Formula	Space group	Theory	Electronic density of states near the Fermi level (within about 0.4 eV) [states/eV per atom]	Energy relative to the composition-weighted average of Cu₆InSn and Cu₆GaSn in their P-6m2 forms [meV/atom]
Cu₁₂InGaSn₂	No. 187	PBEsol	0.291	2.530